DFT results

| formula | symmetry | theory | result |
|---|---|---|---|
| In₂Ni₃W | P4/mmm, tetragonal | DFT-HSE06 | elastic constant C33 202.7 GPa; elastic constant C44 92.87 GPa; Hill-averaged Poisson ratio 0.338; longitudinal sound velocity vl (polycrystalline) 4.662 km s⁻¹; transverse sound velocity vt of the polycrystalline aggregate 2.309 km s⁻¹; θD^el 317.7 K |
| ZnTiZr | P4/mmm, tetragonal | DFT-PBEsol | elastic constant C33 118.4 GPa; elastic constant C44 79.70 GPa; intraband plasma frequency ωp (isotropic average) 3.434 eV; intraband plasma energy for polarisation parallel to the basal plane 3.649 eV; intraband plasma frequency ωp (E ∥ c) 2.959 eV; bulk resistivity × MFP, directional mean 11.85 10⁻¹⁶ Ω m² |
| In₂Ni₃PdZr₂ | P4̄m2, tetragonal | DFT-PBEsol | elastic constant C33 202.3 GPa; elastic constant C44 69.41 GPa; Hill-averaged Poisson ratio 0.352; longitudinal sound velocity vl (polycrystalline) 4.962 km s⁻¹; transverse sound velocity vt of the polycrystalline aggregate 2.370 km s⁻¹; θD^el 316.6 K |
| AlRh₃Sr₂ | R3̄m, rhombohedral | DFT-PBEsol | elastic constant C33 178.7 GPa; elastic constant C44 30.66 GPa; intraband plasma frequency ωp (isotropic average) 3.767 eV; intraband plasma energy for polarisation parallel to the basal plane 3.713 eV; intraband plasma frequency ωp (E ∥ c) 3.873 eV; bulk resistivity × MFP, directional mean 17.69 10⁻¹⁶ Ω m² |
| Al₂MgSe₄ | I4̄2m, tetragonal | DFT-HSE06 | elastic constant C33 52.12 GPa; elastic constant C44 21.72 GPa; Hill-averaged Poisson ratio 0.282 |
| Al₂Co₂Si | P3̄m1, trigonal | DFT-HSE06 | elastic constant C33 321.2 GPa; elastic constant C44 117.7 GPa; Hill-averaged Poisson ratio 0.263; longitudinal sound velocity vl (polycrystalline) 7.710 km s⁻¹; transverse sound velocity vt of the polycrystalline aggregate 4.375 km s⁻¹; θD^el 624.2 K |
| TiSTe | R3̄m, rhombohedral | rVV10 | elastic constant C33 42.00 GPa; elastic constant C44 8.52 GPa; Hill-averaged Poisson ratio 0.276 |
| InSrN | P4/nmm, tetragonal | DFT-HSE06 | elastic constant C33 157.4 GPa; elastic constant C44 44.67 GPa; Hill-averaged Poisson ratio 0.257; longitudinal sound velocity vl (polycrystalline) 4.431 km s⁻¹; transverse sound velocity vt of the polycrystalline aggregate 2.533 km s⁻¹; θD^el 304.6 K |
| SnGeSTe | R3m, rhombohedral | DFT-PBEsol | elastic constant C33 54.12 GPa; elastic constant C44 38.89 GPa; Hill-averaged Poisson ratio 0.235; longitudinal sound velocity vl (polycrystalline) 3.802 km s⁻¹; transverse sound velocity vt of the polycrystalline aggregate 2.237 km s⁻¹; θD^el 252.5 K |
| hR24-WB3 | R-3m | DFT-HSE06 | elastic constant C33 499.1 GPa; elastic constant C44 288.9 GPa; Hill-averaged Poisson ratio 0.169; longitudinal sound velocity vl (polycrystalline) 8.161 km s⁻¹; transverse sound velocity vt of the polycrystalline aggregate 5.153 km s⁻¹; θD^el 809.5 K |
| HfAg₂MgTe₄ | I4̄2m, tetragonal | DFT-PBEsol | elastic constant C33 50.64 GPa; elastic constant C44 9.65 GPa; highest Γ-point phonon frequency of the simulation cell 223.4 cm-1; Hill-averaged Poisson ratio 0.410; longitudinal sound velocity vl (polycrystalline) 3.051 km s⁻¹; transverse sound velocity vt of the polycrystalline aggregate 1.194 km s⁻¹ |
| Pd₂SeS₃ | P3̄m1, trigonal | rVV10 | elastic constant C33 56.23 GPa; elastic constant C44 23.41 GPa; highest Γ-point phonon frequency of the simulation cell 307.3 cm-1; PdSe₂–PdS₂ mixing energy (P3̄m1 endmembers as reference) 0.235 meV per atom; Hill-averaged Poisson ratio 0.293 |